amorphous InGaZnO$_{4}$, Ga atom (with a share of the trapped electrons; neighbours O at 1.87, 1.88 and 1.93 Å; nearest metal In at 2.95 Å; 3.69 Å from the defect) at interstitial H (charge -1; as a hydroxyl; nearest metals Ga at 2.2 Å, Ga at 2.5 Å, Ga at 2.7 Å, Zn at 2.8 Å and In at 3.0 Å)
functional: r²SCAN
remark: a learned potential made the glass; metals trap two of the electrons, and in HSE06 such forms are almost never as stable as charge +1; includes a lasting rearrangement of the glass
defect-induced increase in the s-electron population of the atom's sphere: 0.06